Calculated properties

Task: estimate the r²SCAN+rVV10 with HSE06 band edges result for the Fm-3m KI(110)/Pm-3m BaSnO3(110) heterojunction.
Answer: valence band lineup (KI measured from BaSnO3) 1.47 eV and conduction band lineup (KI measured from BaSnO3) 3.60 eV

Task: estimate the r²SCAN+rVV10 result for P4/nmm LaCuOSe(101) deposited on R-3c Al2O3(0001).
Answer: W_sep 1.61 J/m², shortest film–substrate distance 1.77 angstrom and dipole-induced potential shift at the interface -0.487 eV

Q: What does r²SCAN+rVV10 give for a film of Co(0001) on SnO2-terminated cubic perovskite-structured BaSnO3(001) (remark: this method failed a lab check: a work of adhesion's change between two substrates)?
A: The W_sep is 1.88 J/m², the adhesion energy Wad (capped at twice the metal's surface energy) is 1.88 J/m² and the equilibrium contact angle is 105 deg.

Q: What does r²SCAN with hybrid band edges give for GaN covered by a-B0.9Ba0.1O1.45 (remark: a learned potential made the glass)?
A: The hole barrier height is 2.19 eV.

Task: estimate the r2SCAN result for a Hf/Ge(111) stack.
Answer: energy per unit interface area -0.968 J/m²

Q: What does HSE06 + SOC give for the interface of AlN with Al0.25Ga0.75N on a (0001) AlN substrate?
A: The conduction band lineup (Al0.25Ga0.75N measured from AlN) is -1.14 eV, the computed Eg(AlN) is 5.64 eV and the computed Eg(Al0.25Ga0.75N) is 3.86 eV.

Q: What does r²SCAN+rVV10 give for P4/nmm CaHCl(001) deposited on Cmcm Ta3N5(110)?
A: The W_sep is 0.374 J/m², the shortest film–substrate distance is 3.03 angstrom and the dipole-induced potential shift at the interface is -0.368 eV.

Task: estimate the r²SCAN+rVV10 result for Fm-3m TiN(100) deposited on Fm-3m CdF2(110), fit 2.
Answer: shortest film–substrate distance 2.00 angstrom and dipole-induced potential shift at the interface -0.920 eV

Task: estimate the r²SCAN+rVV10 with HSE06 band edges result for a film of Re(0001) on fluorite-structured SrF2(111).
Answer: n-SBH 3.53 eV

Task: estimate the r²SCAN+rVV10 result for Fm-3m Co(100) deposited on R-3m SrZrN2(10-14).
Answer: shortest film–substrate distance 1.98 angstrom and dipole-induced potential shift at the interface 2.24 eV

Q: What does r²SCAN+rVV10 give for I4/mcm SrS2(112) deposited on Fd-3m Ge(100)?
A: The W_sep is 0.926 J/m², the shortest film–substrate distance is 2.37 angstrom and the dipole-induced potential shift at the interface is -1.63 eV.

Q: What does r²SCAN+rVV10 with HSE06 band edges give for the P-3m1 CaZn2As2(0001)/R-3m CaGa2As2(20-25) heterojunction?
A: The valence band lineup (CaZn2As2 measured from CaGa2As2) is -0.703 eV and the conduction band lineup (CaZn2As2 measured from CaGa2As2) is 0.108 eV.

Q: What does r²SCAN+rVV10 give for Pnma YF3(111) deposited on R-3m TlBiS2(10-11)?
A: The W_sep is 0.609 J/m², the shortest film–substrate distance is 2.57 angstrom and the dipole-induced potential shift at the interface is 0.349 eV.

Q: What does r²SCAN+rVV10 with HSE06 band edges give for monolayer TiS3 in contact with Pd(111) (remark: the sheet didn't stay whole; this method failed a lab check: a barrier's change between two contacts, against spectra)?
A: The n-SBH is 0.387 eV and the p-SBH is 0.729 eV.

Task: estimate the r²SCAN+rVV10 result for P42/mnm GeO2(110) on Fdd2 Ba3P4(010), fit 2.
Answer: W_sep 1.17 J/m², shortest film–substrate distance 2.50 angstrom and dipole-induced potential shift at the interface 2.81 eV

Task: estimate the r2SCAN result for La2Ni16Ga (#160).
Answer: work of adhesion on sapphire(0001) (r2SCAN) 1.78 J/m² and W_adh/(2γ_film) on a sapphire(0001) substrate calculated with r²SCAN 0.47

Task: estimate the r²SCAN+rVV10 with HSE06 band edges result for the Pnma SrTa2O6(101)/P21/c Ba2TiO4(001) heterojunction.
Answer: valence band lineup (SrTa2O6 measured from Ba2TiO4) 0.0787 eV and conduction band lineup (SrTa2O6 measured from Ba2TiO4) -0.883 eV

Q: What does r²SCAN+rVV10 give for I41/amd Mo2N(101) deposited on P212121 BaSiO3(001)?
A: The shortest film–substrate distance is 2.04 angstrom and the dipole-induced potential shift at the interface is 2.29 eV.

Task: estimate the r2SCAN result for the interface between NbPt and a-Al2O3 (remark: a learned potential made the glass).
Answer: vacuum work function of the separated metal slab 4.14 eV and work of separation W_sep without relaxation 2.20 J/m²

Q: What does r²SCAN+rVV10 with HSE06 band edges give for a film of Im-3m Fe(100) on Amm2 BaTiO3(100) (remark: this method failed a lab check: a barrier's change between two metals on one substrate)?
A: The n-SBH is 0.980 eV and the p-SBH is 2.54 eV.

Task: estimate the r²SCAN+rVV10 result for Fm-3m PbSe(110) deposited on I-42d CuInS2(110).
Answer: W_sep 0.625 J/m², shortest film–substrate distance 2.61 angstrom and dipole-induced potential shift at the interface -0.949 eV

Q: What does r²SCAN+rVV10 give for Cmcm NiB(010) deposited on R-3 BaSnF6(11-20)?
A: The shortest film–substrate distance is 2.24 angstrom and the dipole-induced potential shift at the interface is 0.326 eV.

Task: estimate the r²SCAN+rVV10 with HSE06 band edges result for F-43m BeSe(110) on F-43m InP(110).
Answer: valence band lineup (BeSe measured from InP) -0.753 eV and conduction band lineup (BeSe measured from InP) 1.20 eV

Q: What does r²SCAN+rVV10 with HSE06 band edges give for the Pmc21 AlInN2(100) [wurtzite (11-20)]/R-3m NaLuS2(10-14) heterojunction?
A: The valence band lineup (AlInN2 measured from NaLuS2) is 0.248 eV and the conduction band lineup (AlInN2 measured from NaLuS2) is -0.485 eV.

Task: estimate the r²SCAN+rVV10 result for P21/c XeF3(11-1) deposited on I4/mmm Ba2SnO4(001).
Answer: W_sep 0.747 J/m², shortest film–substrate distance 2.36 angstrom and dipole-induced potential shift at the interface 2.57 eV

Q: What does r²SCAN+rVV10 give for P63/mcm Y5Si3(10-10) deposited on R-3 Ba2BiSbO6(10-14) (remark: this method failed a lab check: work of separation)?
A: The W_sep is 3.56 J/m².

Task: estimate the r²SCAN+rVV10 with HSE06 band edges result for R3m ZrCl2(0001) on P63/mmc WSe2(0001).
Answer: valence band lineup (ZrCl2 measured from WSe2) 0.727 eV and conduction band lineup (ZrCl2 measured from WSe2) 0.679 eV

Q: What does r²SCAN+rVV10 with HSE06 band edges give for a film of I4/mcm TiSb2(101) on Pnma CaSnO3(100) (remark: this method failed a lab check: a barrier's change between two metals on one substrate)?
A: The n-SBH is 0.312 eV and the p-SBH is 3.90 eV.

Task: estimate the r²SCAN+rVV10 with HSE06 band edges result for C2/m Y2Si2O7(110) on F-43m ZnTe(110).
Answer: valence band lineup (Y2Si2O7 measured from ZnTe) -2.93 eV and conduction band lineup (Y2Si2O7 measured from ZnTe) 1.66 eV

Q: What does r2SCAN give for Zr3GeN (#63)?
A: The adhesion work on the Mg(0001) surface (r2SCAN meta-GGA) is 1.53 J/m².

Q: What does r2SCAN give for NiAgBi2 (P-3m1)?
A: The bulk elastic modulus is 76 GPa.

Q: What does r²SCAN+rVV10 give for R-3 MnTiO3(0001) deposited on R-3m GeSb2Te4(0001)?
A: The W_sep is 0.659 J/m², the shortest film–substrate distance is 2.81 angstrom and the dipole-induced potential shift at the interface is -0.898 eV.